| formula | system | functional | remark | result |
|---|---|---|---|---|
| a Ge dangling bond (backed by two Ge and one O) with P in place of the Ge near the interface of HfO2 on Ge(001) | 0.3 Å into the Ge from interface 2, the lower (001) face of Ge against HfO2 | HISS | one site in one model; a metastable level in HSE06; includes a wider rearrangement of the stack; the same calculation in HSE06 missed its lab check | (-1/-2) charge transition level above the Ge VBM 0.69 eV |
| H_i in the interfacial region of GeO₂ on Ge(001) | depth of 1.7 Å in amorphous GeO₂ from interface 1, 1 O neighbor(s) in charge state +1, 1 H neighbor(s) in charge state -1 | HSE06 | one site in one model; a metastable level; its rebonding leaves an atom further out short of a bond; the defect moves or rebonds away from this site; the H stays a proton, with its electrons on the stack's own atoms; its depth differs with its charge; this method missed its lab check | (0/-1) charge transition level above the Ge VBM 0.16 eV; (0/-1) charge transition level below the CBM of Ge 0.50 eV; (0/-1) charge transition level above the a-GeO₂ VBM 3.67 eV; trap level (0/-1) below EC of a-GeO₂ 1.52 eV |
| Ge3≡Ge• dangling bond near the SiO₂/Ge(001) interface | distance from interface 1 into the Ge: 0.7 Å | HISS | one site in one model; the same calculation in HSE06 failed its lab check on Si and SiC | (0/-1) charge transition level above the Ge VBM 0.23 eV |
| a Ge dangling bond (backed by two Ge and one O) near the interface of Al2O3 on Ge(001) | 0.8 Å into the Ge from interface 1, the upper (001) face of Ge against Al2O3 | HSE06 | one site in one model; this method failed its lab check on Si and SiC | (0/-1) charge transition level above the Ge VBM 0.10 eV |